| Formula | Symmetry | Case | Functional | Result |
|---|---|---|---|---|
| barium metasilicate | #166 | substitutional platinum impurity at the silicon site (PtSi) | the study of a defect (r²SCAN, against HSE06's band edges, with one trapped carrier's self-interaction removed) | defect formation energy (DFE) with EF at the center of the band gap, under defect-favoring growth conditions -0.97 eV |
| Mn3LiO6 | #141 | - | r²SCAN | bulk modulus B0 125 GPa |
| LaTi7Ta8C16 | P-1 | (301) surface | r²SCAN | work function φ 3.35 eV |
| aluminium oxyfluoride | #62 | - | HSE | magnetic moment 0.00 μB/atom |